DFT results

ωB97M-V//ωB97X-D3(BJ) run on gaseous Ti(OEt)3, name: triethoxotitanium finished: contribution of titanium 3d atomic orbitals to the molecular orbital that loses an electron on vertical ionization = 76 %, contribution of titanium 4s atomic orbitals to the molecular orbital that loses an electron on vertical ionization = 17 %, vacated-MO fraction outside the free atoms' occupied AO shells (vertical ionization) = 5 %, RMS radius of the vertically ionized orbital = 1.2 Å